Computed values

rutile stannic oxide (P4_2/mnm), Sc at the Sn position, charge +1, spin 1, about C2v symmetry, nucleus: Sn with 6 O at 2.04 to 2.09 Å, 4.81 Å from the atom with the most spin, mean of 4 alike / r²SCAN on HSE06 geometries (remark: the isotropic part lacks core polarization) / isotropic ¹¹⁹Sn hyperfine coupling a: 14.0 MHz / axial ¹¹⁹Sn hyperfine coupling b (A∥ = a + 2b): -0.24 MHz